When a C atom (in C3H7Cl2Si; bonded to 3 H and C) of the adsorbed product of the step O-H* + Si(nPr)Cl3 → O-Si(nPr)Cl2* + HCl on (-111)-oriented monoclinic HfO2 after surface hydroxylation (2.3 × 10¹⁴ terminal and 2.3 × 10¹⁴ bridging OH groups/cm²) (adsorbed at a surface density of 0.76 × 10¹⁴ per cm²) is calculated with r2SCAN ΔSCF on r2SCAN+rVV10 geometries (remark: not checked against measurements; the product may have lower forms), the core-level C 1s binding-energy shift (relative to C bonded to 3 H and C in gaseous Si(nPr)Cl3) is -1.34 eV, the initial-state part of the C 1s shift (relative to C bonded to 3 H and C in gaseous Si(nPr)Cl3) is -0.60 eV and the final-state (screening) part of the C 1s shift (relative to C bonded to 3 H and C in gaseous Si(nPr)Cl3) is -0.74 eV. When near-interfacial V_O in an amorphous Al2O3/InGaZnO4 bilayer, both layers amorphous (at a depth of 0.4 Å in amorphous Al2O3 from interface 2, with 2 Al and 2 In nearest neighbors) is calculated with HISS (remark: one site in one model; shallow levels aren't counted; includes a wider rearrangement of the stack; a lower structure may be missing), the stable charge state q for any EF in the a-InGaZnO4 gap is 2 e. We ran scalar-relativistic r2SCAN on a neutral Ba atom interacting with a neutral Re atom in vacuum (lowest-energy state found, with respect to the isolated atoms) (remark: not checked against measurements; lacks spin-orbit coupling, which matters here) and found that its E_int at R = 2 Å is 1.229 eV, its E_int at R = 2.2 Å is -0.907 eV and its E_int at R = 2.4 Å is -1.589 eV. When a C-vacancy complex (V_Ge–C_Ge) in diamond-cubic Ge (Fd-3m, no. 227) (total spin moment of 0 μB in the 0 charge state and 1 μB in the -1 charge state) is calculated with HSE06 (remark: the spin is unsure; may be a broken-symmetry spin state; from an extrapolated curve; such values missed their lab check), the ΔE_rel at q = 0, initial geometry q = -1 is 0.12 eV and the S (q = 0, from the q = -1 geometry) is 11. We ran HSE06 (partly with r2SCAN force constants) + T-matrix and Boltzmann transport on Fe on Ga's site in ZnInGaO4 (R3m) (ordered model, neutral, 5 unpaired electrons, 1e20 defects/cm³, averaged over directions) (remark: the same calculation in r2SCAN missed its lab check; leaves out scattering by the defect's spin or reorientation; the real, disordered material conducts heat much less well; probably a little high, from the phonon mesh) and found that its reduction in lattice thermal conductivity at 300 K is 0.65 % and its thermal resistivity increment ΔW (300 K) is 0.26 m K/kW. When N at an interstitial site in 4H-SiC (P63mc, no. 186) (4H polytype, charge +2, spin 1/2, about Cs symmetry, nucleus: C with 4 Si at 1.83 to 1.90 Å, 2.71 Å from the atom with the most spin, mean of 2 alike) is calculated with HSE06, the A(¹³C) principal value (smallest in magnitude) is 6.38 MHz, the middle principal component of the carbon-13 HFC tensor (ordered by magnitude) is 6.46 MHz, the largest-magnitude principal value of the ¹³C hyperfine tensor is 13.1 MHz and the core-polarization contribution to the ¹³C isotropic hyperfine coupling constant is -1.83 MHz. We ran LAK + Boltzmann transport on Pmmn Cu3Al(100) under a thin melt-quenched Al2O3 layer (layer of 49 atoms per nm², mean of 2 samples, 92 Å² surface cell, with the a axis shorter than b) (remark: the same calculation in r2SCAN missed its lab check on pure metals; a learned potential made the layer) and found that its diffusivity of surface scattering, 1 - p (0 if perfectly specular) is 0.708, its (ρ_film − ρ0)·t/2 for a thick film with two identical surfaces, averaged over current directions is 12.51 μΩ cm nm, its resistivity increase due to surface scattering times film thickness, per surface, for thick films carrying current along [001] is 11.59 μΩ cm nm and its resistivity increase due to surface scattering times film thickness, per surface, for thick films carrying current along [010] is 13.44 μΩ cm nm. When gaseous Zr(OMe)4⁻ (doublet, anion of: tetramethoxozirconium) is calculated with ωB97X-D3(BJ) (remark: the ion is at best metastable), the shortest distance from the central zirconium atom to a ligand oxygen atom is 2.022 Å, the max. central atom-ligand distance d(Zr-O) is 2.038 Å, the θ_min(O–Zr–O) is 90 degrees and the widest angle at zirconium between two Zr–O bonds is 155 degrees. When the reaction [C6H4N3]* + HfCp(NMe2)3 → NMe2* + [C6H4N3]Hf(C5H5)(NMe2)2 (HfCp(NMe2)3 = (cyclopentadienyl)tris(dimethylamido)hafnium) at a full inhibitor layer of benzotriazole (bound by benzotriazole + NH2* → C6H4N3* + NH3; 3.4 per nm²), less one molecule per cell, on amorphous Si3N4 surface with 4.3 NH2 nm⁻² and 4.3 NH nm⁻² (surface cell area 1.16 nm², p = 10 Pa) is calculated with transition-state theory on HSE06-D3(BJ)//r2SCAN+rVV10 (remark: not checked against measurements; its edge-sharing tetrahedra may be unusually reactive; one patch of a glass that a learned potential made; the slab has a lower form; with estimated vibrations), the common logarithm of the net per-site reaction rate in s⁻¹ at 150 °C, competition from other reactions ignored is -25.3, the common logarithm of the net per-site reaction rate in s⁻¹ at 250 °C, competition from other reactions ignored is -21.7 and the common logarithm of the net per-site reaction rate in s⁻¹ at 350 °C, competition from other reactions ignored is -19.2. When gaseous PhPO3H2 (name: phenylphosphonic acid) is calculated with ωB97M-V//ωB97X-D3(BJ) (remark: the ion is at best metastable), the C 2p contribution to the orbital occupied by the extra electron at the optimized anion geometry is 86 %, the P 3p contribution to the orbital occupied by the extra electron at the optimized anion geometry is 5 %, the O 2p contribution to the orbital occupied by the extra electron at the optimized anion geometry is 4 %, the portion of the geometry-optimised anion's extra-electron orbital falling outside the shells occupied in the free atoms is 5 % and the RMS radius of the excess-electron orbital in the relaxed anion is 2.2 Å. We ran LAK on r2SCAN geometries on a Ga atom (bonded to 5 O at 1.85 to 2.07 Å) (the lower in coupling of 2 such) in amorphous indium gallium zinc oxide with an atomic ratio of In:Ga:Zn = 4:1:1 (sample 2, generated by quenching, no defect introduced) (remark: such values missed their lab check; a learned potential made the glass) and found that its ⁷¹Ga quadrupolar coupling constant C_Q is -12.3 MHz. When Sc-substituted AlN in the layered hexagonal phase, kept flat, with Sc at 29.2% cation-site occupancy (zero pressure, one Al34Sc14N48 SQS) is calculated with r2SCAN, the lattice parameter a is 3.414 Å and the lattice constant c is 4.276 Å. We ran optB88-vdW//rev-vdW-DF2 on formation of cyclo[C(CHC)CCHCHCH]* and H* from cyclo[C(CHC)CHCHCHCH]* on the Ru(0001) facet (remark: not checked against measurements) and found that its surface reaction energy ΔE, each adsorbate in its own cell is 0.67 eV. We ran PBEsol ΔSCF on r2SCAN+rVV10 geometries on an N atom (bonded to 2 C and Hf; one of 2 alike) of intact adsorbed Hf(NMe2)4 on p(2×2)-O/Ir(111) (0.25 ML, fcc hollow) (adsorbed at a surface density of 0.98 × 10¹⁴ per cm²) (remark: its lab check passed, but had no case like this) and found that its N 1s core-level binding energy relative to EF (calibrated against one experimental peak) is 397.62 eV. When one HCl molecule in H-free amorphous silicon oxycarbide with 9 at.% C (Si42C10O64 model) is calculated with PBE0-D3(BJ) on r2SCAN+rVV10 geometries (remark: not checked against measurements; the glass is a bond-switching model; for the intact gas, which may also react with the glass; in some cells the top is approximate, as no saddle converged), the permeation energy barrier ΔE_perm (top of the easiest pathway through the glass, with the free gas as zero), median value for 5 cells is 0.63 eV and the median Ea for diffusion (highest transition state on the easiest route through the glass vs. the most stable site, n = 5 cells) is 1.12 eV. We ran LDA on r2SCAN+rVV10 geometries on a tetragonal BaTiO3(001) film (space group P4mm) between two short-circuited SrO-terminated SrMoO3(001) electrodes (17 cation layers, TiO2-terminated, cubic perovskite SrMoO3 strained to match the film, abrupt interfaces, single domain) (remark: the same calculation in r2SCAN+rVV10 missed its lab check; carriers spilled into the film in r2SCAN+rVV10, so barriers and fields reflect a pinned band edge, not the interface; includes any change in the interface's bonding) and found that its change in the interfacial barrier EC − EF on ferroelectric switching (P away from minus toward the electrode) is 0.41 eV.